DFT results

When Mg0.6Nb0.4O1.6/GaN is calculated with dielectric-dependent PBE0 (remark: a learned potential made the glass), the calculated insulator band gap is 5.961 eV.
We ran r2SCAN+rVV10 on tetragonal BaHBr (101) grown on cubic ZnSe (110) and found that its ideal work of separation is 0.45 J/m^2, its shortest interatomic distance across the interface is 1.69 Å and its interfacial dipole shift is -0.97 eV.